Computed values

Task: estimate the DFT (r2SCAN) result for Sn on C's site in 3C-SiC (F-43m) (charge +3, 3 unpaired electrons).
Answer: nearest-neighbor Sn–Si distance (4 Si atoms) 2.37 Å and Sn–Si bond-stretching force constant (4 nearest Si neighbours) 12.6 eV/Å²